First-principles data

Q: What does HSE06 give for N occupying the oxygen site in a-InGaZnO4 (oxygen position formerly bound to one gallium (1.83 Å) and three indium atoms (2.11, 2.18, 2.27 Å)) (remark: a learned potential made the glass; not checked against measurements, and a related check on crystals missed; the RPA puts such levels lower in energy; one site in one model)?
A: The (−/+) charge transition level below the CBM is 0.91 eV.